{"compound": "diamond-cubic Ge", "space_group": "Fd-3m", "system": "Cu on Ge's site, at the measured lattice, charge -1, spin 1, about C3v symmetry, nucleus: Ge with 4 Ge at 2.45 to 2.46 Å, 3.96 Å from the atom with the most spin, mean of 6 alike", "method": "DD-PBE0 on HSE06 geometries", "remark": "the ground state is unsure; probably depends on the cell's size; sensitive to the k-mesh", "net spin within the atom's Voronoi cell [electrons]": 0.041}
{"compound": "rutile TiO2", "system": "Ru_Ti, charge +1, spin 3/2, about D2h symmetry, nucleus: Ti with 6 O at 1.90 to 2.00 Å, 3.01 Å from the atom with the most spin, mean of 2 alike", "method": "r²SCAN on HSE06 geometries", "net spin within the atom's Voronoi cell [electrons]": 0.005}
{"compound": "orthorhombic Si2N2O", "space_group": "Cmc2_1", "system": "B_Si-O_N associate, charge -1, spin 1/2, about C1 symmetry, nucleus: Si with 1 O at 1.65 Å and 3 N at 1.69 to 1.75 Å, 3.07 Å from the atom with the most spin", "method": "r²SCAN on HSE06 geometries", "remark": "this charge is never the stable one", "net spin within the atom's Voronoi cell [electrons]": 0.040}
{"compound": "zinc-blende SiGe", "system": "Y_Si, an ordered alloy, charge 0, spin 1/2, about Cs symmetry, nucleus: Si with 4 Ge at 2.37 to 2.42 Å, 2.37 Å from the atom with the most spin, mean of 2 alike", "method": "DFT-HSE06", "remark": "sensitive to the k-mesh", "net spin within the atom's Voronoi cell [electrons]": 0.018, "spin-up minus spin-down s occupation in the atom's PAW sphere [electrons]": 0.002, "d-projected spin magnetization within the atom's PAW sphere [electrons]": 0.003}